Computed values

## substitutional N on the O site in amorphous In-Zn-O (In:Zn = 1:3), site: O, original first shell: 3 Zn at 1.95/2.00/2.03 Å + 1 In at 2.05 Å
DD-PBE0 results
remark: a learned potential made the glass; not checked against measurements, and a related check on crystals missed; a single hole may be bound too weakly; one site in one model
charge-state transition level (0/+) under the CBM: 0.81 eV
charge-state transition level (−/0) under the CBM: 1.29 eV
charge-state transition level (0/+) referenced to the VBM: 1.87 eV
charge-state transition level (−/0) referenced to the VBM: 1.38 eV

## an O vacancy holding one H in amorphous In-Ga-Zn oxide (In:Ga:Zn = 4:1:1), mean over sites
HSE06 results
remark: a learned potential made the glass; not checked against measurements; the RPA puts such levels lower in energy; leaves out sites that trap nothing, so probably too deep for the whole film; some of its traps are shallow in r2SCAN, and may ionise in a larger cell
charge-state transition level (−/+) under the CBM: -0.97 eV
E_CBM − ε(+1/-1), with any energy-lowering hop made in each charge state: -1.05 eV

## Zn on B's site in free-standing monolayer h-BN
r²SCAN+rVV10 results
remark: the conduction band edge is a weakly bound state; such values missed their lab check
charge-state transition level (0/+) under the CBM: 5.64 eV
charge-state transition level (−/0) under the CBM: 3.64 eV

## N_O defect in a-In-Ga-Zn-O with a cation ratio of In:Ga:Zn = 2:2:1, O site with Ga–O = 1.93 Å, In–O = 2.09, 2.15 Å and Zn–O = 2.15 Å before defect formation
HISS results
remark: a learned potential made the glass; not checked against measurements, and a related check on crystals missed; a single hole may be bound too weakly; one site in one model
charge-state transition level (0/+) under the CBM: 1.24 eV
charge-state transition level (−/0) under the CBM: 1.06 eV
charge-state transition level (0/+) referenced to the VBM: 2.18 eV
charge-state transition level (−/0) referenced to the VBM: 2.36 eV

## interstitial O in amorphous In-Ga oxide (In:Ga = 2:1), at a site where it rests at charge 0 as a peroxide ion, with O bonded to Ga at 1.90 Å, In at 2.28 Å, and O bonded to Ga at 1.89 Å, In at 2.48 Å
HISS results
remark: a learned potential made the glass; not checked against measurements, and a related check on crystals missed; one site in one model
charge-state transition level (2−/0) under the CBM: 1.03 eV
charge-state transition level (2−/0) referenced to the VBM: 2.28 eV

## substitutional N on the O site in amorphous Ga-Zn-O (Ga:Zn = 2:1), on a threefold-coordinated O site with Ga neighbors at 1.85, 1.90 and 1.90 Å in the pristine host
HSE06 (relaxed in HSE06) results
remark: a learned potential made the glass; not checked against measurements, and a related check on crystals missed; the RPA puts such levels lower in energy; one site in one model
charge-state transition level (−/+) under the CBM: 1.55 eV

## self-trapped hole center in the peroxide configuration (q = +2) in amorphous In-Ga-Zn oxide (2:3:1 cation ratio), on atoms within a few Å of an O site at the top of the valence band, originally bonded to Ga at 1.79 Å, In at 2.06 Å
HISS results
remark: a learned potential made the glass; not checked against measurements, and a related check on crystals missed; one site in one model
charge-state transition level (0/2+) under the CBM: 1.88 eV
charge-state transition level (0/2+) referenced to the VBM: 1.76 eV

## a-In-Ga-Zn-O (In:Ga:Zn = 3:1:1) containing an H_i defect, N = 168 atoms, sample 3
HSE06 results
remark: a learned potential made the glass; not checked against measurements; the RPA puts such levels lower in energy
energy below the CB edge at which the formation energies of the most stable +1 site and the most stable -1 site cross (hydride only for charge -1): -1.28 eV
depth of the thermodynamic transition level ε(+1/-1) below the CBM, using the most stable site for each charge: -0.75 eV

## N on O's site in amorphous Ga-Zn oxide (Ga:Zn = 1:2), at an O site originally bonded to Ga at 1.87 Å, Zn at 1.99 Å, Zn at 2.20 Å, Zn at 2.21 Å
HISS results
remark: a learned potential made the glass; not checked against measurements, and a related check on crystals missed; one site in one model
charge-state transition level (−/+) under the CBM: 1.77 eV
charge-state transition level (−/+) referenced to the VBM: 1.69 eV

## N_O defect in a-In-Ga-Zn-O with a cation ratio of In:Ga:Zn = 3:2:1, O site, original bond lengths 1.97 Å (Ga) and 2.12, 2.19, 2.22 Å (In)
r2SCAN results
remark: a learned potential made the glass; not checked against measurements, and a related check on crystals missed; a single hole may be bound too weakly; one site in one model
charge-state transition level (0/+) under the CBM: 1.12 eV
charge-state transition level (−/0) under the CBM: 0.22 eV
charge-state transition level (0/+) referenced to the VBM: 0.21 eV
charge-state transition level (−/0) referenced to the VBM: 1.11 eV

## substitutional F on the O site in amorphous Ga-Zn-O (Ga:Zn = 5:1), on a threefold-coordinated O site with Ga neighbors at 1.85, 1.86 and 1.96 Å in the pristine host
HSE06 (relaxed in HSE06) results
remark: a learned potential made the glass; not checked against measurements; one site in one model; may include the glass's own relaxation
charge-state transition level (−/+) under the CBM: -0.13 eV

## O interstitial in low-density amorphous InGaZnO4 (4.75 g/cm³), site forming a peroxide in charge state 0, one O bonded to Ga (1.91 Å) and Zn (2.03 Å), the other to Ga (1.89 Å) and Zn (2.20 Å)
r2SCAN results
remark: a learned potential made the glass; not checked against measurements, and a related check on crystals missed; a single hole may be bound too weakly; one site in one model; a lower form of another sort isn't counted
charge-state transition level (−/0) under the CBM: 0.67 eV
charge-state transition level (2−/−) under the CBM: 1.07 eV
charge-state transition level (−/0) referenced to the VBM: 0.93 eV
charge-state transition level (2−/−) referenced to the VBM: 0.53 eV

## an interstitial O2 molecule in amorphous In-Zn oxide (In:Zn = 1:2), at a site beside a void where it rests at charge 0 as a triplet O2 molecule, with O bonded to In at 2.52 Å, In at 2.55 Å, and O bonded to Zn at 2.49 Å
HISS results
remark: a learned potential made the glass; not checked against measurements, and a related check on crystals missed; one site in one model; includes a lasting rearrangement of the glass
charge-state transition level (2−/0) under the CBM: 1.30 eV
charge-state transition level (2−/−) under the CBM: 1.30 eV

## F_O defect in a-In-Ga-Zn-O with a cation ratio of In:Ga:Zn = 1:3:6, at an O site with original Ga–O bonds of 1.87 and 1.95 Å and Zn–O bonds of 1.99 and 2.33 Å
HSE06 (relaxed in HSE06) results
remark: a learned potential made the glass; not checked against measurements; one site in one model
charge-state transition level (−/+) under the CBM: -0.41 eV

## N_O defect in a-In-Ga-Zn-O with a cation ratio of In:Ga:Zn = 1:4:1, site: O, original first shell: 3 Ga at 1.85/1.90/2.13 Å + 1 Zn at 2.20 Å
DD-PBE0 results
remark: a learned potential made the glass; not checked against measurements, and a related check on crystals missed; a single hole may be bound too weakly; one site in one model; includes a lasting rearrangement of the glass
charge-state transition level (0/+) under the CBM: 1.13 eV
charge-state transition level (0/+) referenced to the VBM: 2.89 eV

## V_O defect in amorphous In-Ga-Zn oxide, In/Ga/Zn = 2/1/2, N = 161 atoms, sample 7
HSE06 (relaxed in HSE06) results
remark: a learned potential made the glass; not checked against measurements; the RPA puts such levels lower in energy; corrected for the glass's own relaxation
depth of the thermodynamic transition level ε(+2/0) below the CBM, using the most stable site for each charge: -0.12 eV

## N_O in a-Ga2O3, on a threefold-coordinated O site with Ga neighbors at 1.83, 1.91 and 1.92 Å in the pristine host
HSE06 (relaxed in HSE06) results
remark: a learned potential made the glass; not checked against measurements, and a related check on crystals missed; the RPA puts such levels lower in energy; one site in one model
charge-state transition level (−/+) under the CBM: 1.77 eV

## N_O in a-In2O3, O site, first-shell In at 2.15, 2.17, 2.20 and 2.33 Å in the undefected cell
r2SCAN results
remark: a learned potential made the glass; not checked against measurements, and a related check on crystals missed; a single hole may be bound too weakly; one site in one model
charge-state transition level (0/+) under the CBM: 0.61 eV
charge-state transition level (−/0) under the CBM: 0.20 eV
charge-state transition level (0/+) referenced to the VBM: 0.38 eV
charge-state transition level (−/0) referenced to the VBM: 0.79 eV

## O2 molecule at an interstitial site in amorphous InGaZnO with an In:Ga:Zn ratio of 10:1:1, site bordering a void, molecular O2 with S = 1 for q = 0, O–In bond length 2.64 Å, other O without metal bonds
DD-PBE0 results
remark: a learned potential made the glass; not checked against measurements, and a related check on crystals missed; one site in one model
charge-state transition level (−/0) under the CBM: 0.79 eV

## N on O's site in amorphous In-Zn oxide (In:Zn = 1:5), at an O site originally bonded to Zn at 1.96 Å, Zn at 1.98 Å, Zn at 2.00 Å, In at 2.23 Å
HISS results
remark: a learned potential made the glass; not checked against measurements, and a related check on crystals missed; a single hole may be bound too weakly; one site in one model
charge-state transition level (0/+) under the CBM: 1.42 eV
charge-state transition level (−/0) under the CBM: 0.87 eV
charge-state transition level (0/+) referenced to the VBM: 1.40 eV
charge-state transition level (−/0) referenced to the VBM: 1.94 eV

## a-In-Ga-Zn-O (In:Ga:Zn = 5:1:6) containing an O_i defect, at a site where it rests at charge 0 as a peroxide ion, with O bonded to Zn at 2.15 Å, In at 2.26 Å, Zn at 2.45 Å, and O bonded to Zn at 2.01 Å, In at 2.23 Å, Ga at 2.32 Å
r2SCAN results
remark: a learned potential made the glass; not checked against measurements, and a related check on crystals missed; a single hole may be bound too weakly; one site in one model; includes a lasting rearrangement of the glass
charge-state transition level (−/0) under the CBM: 0.11 eV
charge-state transition level (2−/−) under the CBM: 0.49 eV
charge-state transition level (−/0) referenced to the VBM: 0.91 eV
charge-state transition level (2−/−) referenced to the VBM: 0.53 eV

## substitutional N on the O site in amorphous In-Ga-O (In:Ga = 1:5), on a threefold-coordinated O site with Ga (1.87, 1.89 Å) and In (2.13 Å) neighbors in the pristine host
DD-PBE0 results
remark: a learned potential made the glass; not checked against measurements, and a related check on crystals missed; one site in one model
charge-state transition level (−/+) under the CBM: 1.60 eV
charge-state transition level (−/+) referenced to the VBM: 2.62 eV

## F on O's site in amorphous In-Ga-Zn oxide (In:Ga:Zn = 2:1:1), at an O site originally bonded to In at 2.02 Å, In at 2.06 Å, In at 2.12 Å
DD-PBE0 results
remark: a learned potential made the glass; not checked against measurements; one site in one model; the ion has left its site, so it's more like an interstitial near a neutral vacancy
charge-state transition level (−/+) under the CBM: -0.30 eV

## V_O defect in amorphous In-Ga oxide, In/Ga = 1/1, N = 180 atoms, sample 6
DD-PBE0 results
remark: a learned potential made the glass; not checked against measurements
depth of the thermodynamic transition level ε(+2/0) below the CBM, using the most stable site for each charge: 0.00 eV

## an O vacancy in amorphous In-Ga-Zn oxide (In:Ga:Zn = 5:1:3), 168-atom sample no. 1
HSE06 results
remark: a learned potential made the glass; not checked against measurements; the RPA puts such levels lower in energy; corrected for the glass's own relaxation
depth of the thermodynamic transition level ε(+2/0) below the CBM, using the most stable site for each charge: -0.43 eV

## a-In-Ga-Zn-O (In:Ga:Zn = 4:2:3) containing an H_i defect, N = 168 atoms, sample 5
DD-PBE0 results
remark: a learned potential made the glass; not checked against measurements
energy below the CB edge at which the formation energies of the most stable +1 site and the most stable -1 site cross (hydride only for charge -1): -0.76 eV
depth of the thermodynamic transition level ε(+1/-1) below the CBM, using the most stable site for each charge: -0.52 eV

## F_O defect in a-In-Ga-Zn-O with a cation ratio of In:Ga:Zn = 1:3:2, O site, defect-free cell: d(O–Ga) = 1.85 Å, d(O–In) = 2.06, 2.12 Å, d(O–Zn) = 2.47 Å
DD-PBE0 results
remark: a learned potential made the glass; not checked against measurements; one site in one model; the ion has left its site, so it's more like an interstitial near a neutral vacancy
charge-state transition level (−/+) under the CBM: 0.05 eV

## substitutional N on the O site in amorphous In-Ga-O (In:Ga = 3:1), on a threefold-coordinated O site with In neighbors at 2.14, 2.19 and 2.28 Å in the pristine host
DD-PBE0 results
remark: a learned potential made the glass; not checked against measurements, and a related check on crystals missed; one site in one model
charge-state transition level (−/+) under the CBM: 0.60 eV
charge-state transition level (−/+) referenced to the VBM: 2.51 eV

## substitutional N on the O site in amorphous In-Zn-O (In:Zn = 1:1), O site, original bond lengths Zn–O 1.96 Å, In–O 2.09 Å, In–O 2.14 Å, Zn–O 2.22 Å
HISS results
remark: a learned potential made the glass; not checked against measurements, and a related check on crystals missed; one site in one model; includes a lasting rearrangement of the glass
charge-state transition level (−/+) under the CBM: 0.70 eV
charge-state transition level (−/+) referenced to the VBM: 2.26 eV

## N on O's site in amorphous Ga-Zn oxide (Ga:Zn = 1:5), at an O site originally bonded to Ga at 1.82 Å, Zn at 1.96 Å, Zn at 2.02 Å, Zn at 2.38 Å
DD-PBE0 results
remark: a learned potential made the glass; not checked against measurements, and a related check on crystals missed; one site in one model
charge-state transition level (−/+) under the CBM: 1.63 eV
charge-state transition level (−/+) referenced to the VBM: 1.91 eV

## self-trapped-hole peroxide center with net charge +2 in amorphous In-Zn mixed oxide ([In]:[Zn] = 2:1), on atoms within a few Å of an O site at the VBM, initially bonded to In (2.02 Å), In (2.03 Å) and Zn (2.34 Å)
r2SCAN results
remark: a learned potential made the glass; not checked against measurements, and a related check on crystals missed; one site in one model; includes a lasting rearrangement of the glass; the holes would rather be in the valence band
charge-state transition level (0/2+) under the CBM: 0.96 eV
charge-state transition level (0/2+) referenced to the VBM: -0.17 eV

## N_O defect in a-In-Ga-Zn-O with a cation ratio of In:Ga:Zn = 1:1:2, site: O, original first shell: 3 Zn at 1.96/1.97/2.12 Å + 1 In at 2.17 Å
DD-PBE0 results
remark: a learned potential made the glass; not checked against measurements, and a related check on crystals missed; one site in one model
charge-state transition level (−/+) under the CBM: 1.65 eV
charge-state transition level (−/+) referenced to the VBM: 1.73 eV